First-principles data

WS2, sheet, +1% biaxial strain in its plane / hybrid DFT (HSE06) / ionisation energy 6.26 eV
CrI<sub>3</sub> (chromium(III) iodide), isolated sheet / DFT (PBEsol) / ionisation energy 5.65 eV
In<sub>3</sub>GaTe<sub>2</sub>Se<sub>2</sub>, isolated sheet, -2% uniaxial strain in its plane, at right angles to a shortest lattice vector / SCAN (remark: doubtful) / ionisation energy 5.85 eV
SrBi<sub>2</sub>Se<sub>4</sub>, isolated sheet / revPBE+D3 / ionisation energy 6.12 eV
Ge<sub>2</sub>PtS<sub>3</sub>Se<sub>3</sub>, isolated sheet, +2% biaxial strain in its plane / HSE06@PBE (remark: doubtful) / ionisation energy 6.17 eV
Mo<sub>2</sub>SSe<sub>3</sub>, isolated sheet, +0.8% biaxial strain in its plane / DFT (PBEsol) (remark: doubtful) / ionisation energy 5.69 eV
Cr<sub>2</sub>IBr<sub>5</sub>, isolated sheet, -2% biaxial strain in its plane / DFT (PBE) (remark: doubtful) / ionisation energy 5.85 eV
InGa<sub>5</sub>Te<sub>6</sub>, isolated sheet, +1.2% biaxial strain in its plane / PBE0@PBE / ionisation energy 5.79 eV
ZrSnS<sub>4</sub>, isolated sheet / DFT (PBE) / ionisation energy 6.60 eV
PbS (lead(II) sulfide), isolated sheet / DFT (PBEsol) / ionisation energy 4.42 eV
LuTlAsCl, sheet / r2SCAN+D4 (remark: doubtful) / ionisation energy 5.18 eV
Sn<sub>2</sub>Ge<sub>2</sub>Se<sub>5</sub>S<sub>3</sub>, isolated sheet, +2.4% biaxial strain in its plane / DFT (PBE) (remark: doubtful) / ionisation energy 6.07 eV